Computed values

AuCdGaTe3 (space group Cm) by MACE-MPA-0 (machine-learned potential) -> compression modulus 40 GPa
Be3Zn3TeSe5 (space group Cm) by HSE06 -> compression modulus 66 GPa